Calculated properties

Within r2SCAN+rVV10, Na$_{2}$LuBiTe$_{4}$ (#13) is found to have a volume per atom of 31.2 Å3/atom.
K$_{4}$W$_{3}$Mo$_{3}$O$_{20}$ (#11) was studied in r2SCAN+U+rVV10, where its volume per atom equals 14.5 Å3/atom.
Within DFT-r2SCAN, Zr6In4C3H2 (P3m1) is found to have a volume per atom of 16.7 Å3/atom.
Sr3Mg2RuO3 (P4/nmm) was studied in r2SCAN+rVV10, where its volume per atom equals 16.8 Å3/atom.
Within r2SCAN+rVV10, Sr4Ta4O13(O2) (Cm) is found to have a volume per atom of 13.4 Å3/atom.
Within DFT-HSE06, CuAlI$_{4}$ (#82) is found to have a volume per atom of 41.2 Å3/atom.
Pr$_{3}$Tb$_{3}$Al$_{2}$Br$_{6}$ (#69) was studied in vdW-DF2, where its volume per atom equals 32.7 Å3/atom.
Within DFT-r2SCAN, Ti$_{2}$Mn$_{2}$Pd$_{3}$Bi (#129) is found to have a volume per atom of 18.6 Å3/atom.